With HSE06 hybrid DFT, we obtain for Os on the Zr site (Os_{Zr}) in monoclinic zirconia (charge +2, spin 1, about C1 symmetry, nucleus: O with 1 Os at 1.88 Å and 2 Zr at 2.24 to 2.29 Å, 1.88 Å from the atom with the most spin) a ¹⁷O hyperfine coupling (Axx + Ayy + Azz)/3 of -8.17 MHz, an anisotropic ¹⁷O hyperfine coupling constant b (A∥ = a + 2b) of -8.76 MHz, a CQ(¹⁷O) of -5.37 MHz, a quadrupolar asymmetry parameter ηQ of 0.36, an atomic spin population (Voronoi partitioning) of 0.146 electrons and a s-projected spin magnetization within the atom's PAW sphere of 0.003 electrons.